DFT results

| compound | system | method | remark | result |
|---|---|---|---|---|
| a 3-atom Ag cluster on bare θ-TaN(0001), ending in Ta | lowest flat-lying form | DFT-PBEsol | - | shortest Ag-Ag distance in the cluster 2.92 Å; nearest-neighbor distance to a surface Ta atom 2.77 Å; net Bader charge of the cluster -1.09 e; Σm_Hirshfeld over the cluster atoms (spin only) 0.0 μB; energy to detach the cluster from the support with its shape held frozen (positive if bound) 7.68 eV |
| reaction Pt(PF₃)₄* → Pt(PF₃)₃* + PF₃* on Si-terminated PtSi(011) (axes b < a < c) | - | harmonic transition-state theory on rev-vdW-DF2 | this method missed its lab check on barriers; DFT didn't follow the whole path | decadic logarithm of the forward rate coefficient in s⁻¹ at 200 °C 7.6; decadic logarithm of the forward rate coefficient in s⁻¹ at 300 °C 8.5; decadic logarithm of the forward rate coefficient in s⁻¹ at 400 °C 9.0; log10 k_b (s⁻¹ per site, unit coverages) at 300 °C 1.6; log10 of the reactive sticking coefficient at 300 °C -4.7 |
| the gas-phase dissociation AcOH⁺ → CH2C(O)OH + H⁺ | parent molecule: acetic acid | ωB97M-V//ωB97X-D3(BJ) | not checked against measurements | ΔE_diss(0 K) 7.19 eV |
| subsurface interstitial C under the Al/Sc-terminated Al3Sc(111) surface | 1.1 C atoms/nm², most stable site 2.15 to 4.3 Å deep | rev-vdW-DF2 | run without spin, though it may be magnetic | maximum displacement of the host atoms 0.20 Å; host strain energy E_strain 0.19 eV |
| bare Si(100), with buckled dimers (p(2×2)) | Al atom (bonded to H and 2 C, and to 3 Si of the surface) of intact adsorbed AlHMe2, coverage 0.85 per nm² | HSE06 ΔSCF on r2SCAN+rVV10 geometries | its lab check passed, but had no case like this; its calibration, in a metal, may not carry over; at best metastable, as a reacted form is lower; less sure, as electrons probably drifted into a level that the hole pulls down | Al 2p3/2 core-level binding energy (CLBE, from the surface's pre-adsorption vacuum level, aligned to one measured peak) 79.75 eV |
| clean Ge(001) 2×1 | reaction Si2H6(g) → Si2H5* + H* (dissociative adsorption; Si2H5 goes to the Ge atom and H to the Si atom) at the two atoms of one dimer (bare Ge and bare Si), in-plane supercell area 2.56 nm² | r2SCAN+rVV10 | - | d(Si–Ge) at the TS (bond formed) 2.78 Å; d(H–Si) at the TS (bond formed) 1.58 Å; R(Si-H) in the transition-state geometry, bond broken 1.79 Å; ν_i(TS), lower bound 147 1/cm |
| gas-phase dissociative electron attachment e⁻ + styrene → Ph + C2H3⁻ | - | ωB97M-V//ωB97X-D3(BJ) | not checked against measurements | minimum energy thermochemically required for the reaction at 0 K 4.24 eV |
| MoOI₃(a) → MoOI₂(a) + I(a) on the Mo(110) surface with a preadsorbed silicon density of 14.3 atoms/nm² | slab cell with a surface area of 1.12 nm² | rev-vdW-DF2 | this method missed its lab check on clean surfaces' barriers | activation barrier relative to the adsorbed reactant 0.43 eV; ΔE_TS relative to the clean surface (gas-phase reference for both) 4.03 eV |
| beta-Si₃N₄ | (C_N + Ti_Si) complex, charge -1, on the N site with 3 Si at 1.73 to 1.74 Å, atom: Ti with 1 C at 1.86 Å and 3 N at 1.91 Å, part of the defect | HSE06 ΔSCF on r2SCAN geometries | such values missed their lab check, which had only other elements | Ti 2p core-level shift with respect to Ti_Si in the 0 charge state -1.93 eV |
| fluorinated monoclinic ZrO2(-111), with 18.0 F per nm² | etch step *ZrF5 + HCl(g) → *ZrF5-Cl + H (on 1 O) (HCl splitting its H-Cl bond), A_cell = 1.33 nm² | r2SCAN+rVV10 | not checked against measurements; a surface atom is also pulled from its site; other bonds change too; the product isn't quite the equation's; the surface is metastable, as it has a lower form | product energy relative to the separated reactants 0.89 eV |
| pristine surface of amorphous InGaZnO₄ | surface Zn atom (bonded to 3 O, and to F of the adsorbate; 1.6 Å below the adsorbate-free surface's top heavy atom) beside reacted NF3 (split into NO (with O from the slab, on O), F (on In and Zn) and 2 × F (on Ga)), coverage = 0.86/nm2 | PBEsol ΔSCF on r2SCAN+rVV10 geometries | its lab check passed, but had no case like this; one small patch, and a learned potential made the glass; its calibration, in a metal, may not carry over; other products may be lower | Zn 2p3/2 core-level binding energy (CLBE, from the surface's pre-adsorption vacuum level, aligned to one measured peak) 1027.87 eV |
| gas-phase dissociative ionization e⁻ + CF2=CFCH=CH2 → CH2CCFCF2 + H⁺ + 2 e⁻ | parent molecule: 1,1,2-trifluoro-1,3-butadiene | B2GP-PLYP-D3(BJ)//ωB97X-D3(BJ) | this method's mean absolute error is over its lab check's limit | minimum energy thermochemically required for the reaction at 0 K 18.04 eV |